First-principles data

An O atom (bonded to 3 In and 1 Zn at 1.91 to 2.52 Å) in amorphous InGaZnO4 of low density (5.53 g/cm³) (defect-free, quenched sample 6) was studied in LAK on r2SCAN geometries (remark: such values missed their lab check; a learned potential made the glass), where its quadrupole coupling C_Q of ¹⁷O equals 3.57 MHz.